Q: What does r²SCAN molecular dynamics give for the recoil ejection of Cl from the surface of hydroxylated monoclinic HfO2(001), with 7.6 bridging OH per nm², then modified (OH replaced by Cl: 0.9 per nm²) (one trajectory with 6.525 eV imparted along the outward normal to the topmost atom, Cl, held to the surface by 2 Cl-Hf bonds, 1.06 nm² surface cell at 0 K)?
A: The upward displacement of the Cl atom at 8.8 fs is 0.52 angstrom, the upward displacement of the Cl atom at 17.8 fs is 1.01 angstrom, the upward displacement of the Cl atom at 28.3 fs is 1.53 angstrom, the upward displacement of the Cl atom at 38.8 fs is 2.02 angstrom, the upward displacement of the Cl atom at 50.8 fs is 2.53 angstrom and the upward displacement of the Cl atom at 62.8 fs is 3.01 angstrom.

Q: What does r²SCAN molecular dynamics give for the recoil ejection of Cl from the surface of initially bare cubic TaN(100), then modified (added Cl: 2.6 per nm²) (outward normal impulse on an outermost chlorine atom bound to 1 surface tantalum atom, recoil energy 4.657 eV, one trajectory in a 0.77 nm² simulation cell at 0 K) (remark: the fragment may still share charge with the slab where its flight was stopped)?
A: The upward displacement of the Cl atom at 10.4 fs is 0.51 angstrom, the upward displacement of the Cl atom at 22.91 fs is 1.04 angstrom, the upward displacement of the Cl atom at 37.71 fs is 1.57 angstrom, the upward displacement of the Cl atom at 51.62 fs is 2.01 angstrom and the upward displacement of the Cl atom at 71.27 fs is 2.56 angstrom.

Q: What does r²SCAN molecular dynamics give for the recoil ejection of Cl from the surface of initially bare Al(110), then modified (added Cl: 4.4 per nm²) (kick along the outward normal to the Cl atom, which has 1 Cl-Al bond to the surface and is outermost, 0.90 nm² cell at 0 K, one trajectory after a recoil of 4.973 eV)?
A: The upward displacement of the Cl atom at 10.17 fs is 0.51 angstrom, the upward displacement of the Cl atom at 22.26 fs is 1.04 angstrom, the upward displacement of the Cl atom at 36.47 fs is 1.58 angstrom, the upward displacement of the Cl atom at 50.37 fs is 2.02 angstrom, the upward displacement of the Cl atom at 70.02 fs is 2.55 angstrom and the upward displacement of the Cl atom at 92.87 fs is 3.08 angstrom.